GGA-PBEsol gives monoclinic bismuth selenide Bi6Se5 [C2/m, monoclinic] (remark: without LO-TO splitting) a highest phonon wavenumber at q = 0 (without LO–TO splitting) of 130 1/cm.